{"formula": "ZrIrCu4", "sg": "F-43m", "xc": "r2SCAN meta-GGA", "bulk modulus [GPa]": 194}
{"formula": "CsKMoBr6", "sg": "P312", "xc": "r2SCAN+U+rVV10", "energy above the convex hull [meV per atom]": 123, "density ρ [g cm⁻³]": 3.41}
{"formula": "cubic Laves phase NpRu2", "xc": "r2SCAN meta-GGA", "Np spin moment magnitude (with SOC) [μ_B]": 3.30, "Ru spin moment magnitude (with SOC) [μ_B]": 0.78, "total spin magnetic moment with spin-orbit coupling [μB per formula unit]": 2.17}
{"formula": "Y2Ni4Ga3Sn", "sg": "No. 115", "xc": "r2SCAN meta-GGA", "average partial charge on yttrium by Bader partitioning [e]": 1.76, "average partial charge on nickel by Bader partitioning [e]": -0.71, "average partial charge on gallium by Bader partitioning [e]": -0.20, "average partial charge on tin by Bader partitioning [e]": -0.09}
{"formula": "Sc3AuC2", "sg": "No. 194", "xc": "r2SCAN meta-GGA", "average partial charge on scandium by Bader partitioning [e]": 1.71, "average partial charge on gold by Bader partitioning [e]": -0.87, "average partial charge on carbon by Bader partitioning [e]": -2.13}
{"formula": "Hf3Pd4Sb4", "sg": "No. 121", "xc": "r2SCAN meta-GGA", "pressure derivative of the band gap [meV/GPa]": 15.7, "computed volumetric deformation potential of the energy gap [eV]": -1.81, "computed direct band gap deformation potential ∂Eg,dir/∂ln V [eV]": -1.00, "B [GPa]": 115}
{"formula": "TbPd2Si2", "sg": "No. 139", "xc": "r2SCAN meta-GGA", "Tb 5d electron count per atom (filled states)": 2.1, "EF-referenced center of mass of the occupied Tb 5d partial DOS [eV]": -2.66, "Pd 4d electron count per atom (filled states)": 9.3, "EF-referenced center of mass of the occupied Pd 4d partial DOS [eV]": -3.94, "Si 3p electron count per atom (filled states)": 2.9, "EF-referenced center of mass of the occupied Si 3p partial DOS [eV]": -3.65}
{"formula": "V5Ga4", "sg": "No. 193", "xc": "r2SCAN meta-GGA", "remark": "metallic, and in good metals electrons carry most of the heat", "Pugh's ratio B/G": 1.16, "compressional wave velocity [km/s]": 5.69, "shear-wave speed cs [km/s]": 3.60, "mean sound velocity vm [km/s]": 3.97, "T_Debye [K]": 486, "minimum lattice thermal conductivity κ_min [W/m·K]": 1.2}
{"formula": "ThPaV2O8", "sg": "No. 82", "xc": "r2SCAN+U", "effective DOS Nv (T = 300 K) [cm^-3]": 1.2e+21, "spacing between the uppermost valence band and the next one of like spin [eV]": 0.11, "energy spacing ΔE between the α- and β-spin valence-band tops [eV]": 2.01}
{"formula": "Cs2Sn(NH2)6", "sg": "P-3", "xc": "r2SCAN+rVV10", "elastic stiffness C11 [GPa]": 31.3, "elastic stiffness C12 [GPa]": 8.8, "elastic stiffness C13 [GPa]": 12.3, "elastic stiffness C33 [GPa]": 30.7, "elastic stiffness C44 [GPa]": 10.9, "elastic stiffness C14 [GPa]": 1.7}
{"formula": "Sc3Ga4", "sg": "No. 71", "xc": "r2SCAN meta-GGA", "modulus of rigidity [GPa]": 54.9, "Young's modulus [GPa]": 135, "Poisson coefficient": 0.23, "density ρ [g cm⁻³]": 5.26, "B [GPa]": 78.5, "A^U": 1.7}
{"formula": "Mg3Pt2Ga", "sg": "No. 227", "xc": "r2SCAN meta-GGA", "bulk modulus [GPa]": 106}
{"formula": "Ba4MgIn2", "sg": "No. 166", "xc": "r2SCAN meta-GGA", "mean interband ε″ (800–2500 nm)": 21}
{"formula": "Y6SbP2Se3", "sg": "No. 12", "xc": "r2SCAN meta-GGA", "maximum ρλ over the transport axes [×10⁻¹⁶ Ω m²]": 42.4}
{"formula": "LaMoO4", "sg": "No. 15", "xc": "HSE06 hybrid DFT", "max. abs. magnetic moment per Mo atom (within atomic spheres) [μ_B]": 0.47}
{"formula": "Yb7Co4InGe12", "sg": "No. 83", "xc": "r2SCAN meta-GGA", "Co–Ge nearest-neighbor distance [angstrom]": 2.32, "Yb–Ge nearest-neighbor distance [angstrom]": 2.93, "In–Ge nearest-neighbor distance [angstrom]": 2.97}